With PBEsol, we obtain for AgAs3O6 in P2/m (remark: without LO-TO splitting) a maximum zone-center phonon frequency (no LO-TO splitting) of 596 cm⁻¹.
Calculations on TiV2CN2 in I4mm with PET-OMAD-S (machine-learned potential) yield a volume of 8.9 A^3/atom.
Calculations on Ti2MoZr6N3 in C2/m (uniaxial ε_[010] = -3%, ε⊥ = 0) with r²SCAN yield a calculated band gap of 0.00 eV.
Calculations on SrAlGaGe2 in I-4m2 with HSE06 yield a calculated band gap of 0.00 eV.
With rVV10, we obtain for Hf2PtS6 in P-3m1 (+2% uniaxial strain along [11-20]) an E_strain of 3.576 meV atom⁻¹ and a uniaxial stress σ (positive in tension) of 2.633 GPa.
With LDA, we obtain for TaMnIrAl in F-43m (+1.5% [111] uniaxial strain) a volume of 13.6 A^3/atom.
Calculations on TiTaMnIr in F-43m with r²SCAN yield a formation energy of -0.46 eV/atom.
Calculations on Sb4Al3PAs6 in R3m with PBEsol (remark: doubtful: it relaxed to a cell whose proportions differ from the given one's by over 8%; without LO-TO splitting) yield a maximum zone-center phonon frequency (no LO-TO splitting) of 454 cm⁻¹.